Calculated properties

DFT-PBEsol run on Zn diffusion along the Σ9 (221)[1-10] STGB in fcc Cu (remark: the same calculation in r2SCAN missed its lab check) finished: substitutional zinc energy relative to the most stable zinc state there = 0.00 eV, relative stability of the Zn_Cu–V_Cu pair (energy above the most stable Zn state there) = 0.50 eV, ΔE of the Zn interstitial or interstitialcy vs. the most stable Zn configuration there = 0.96 eV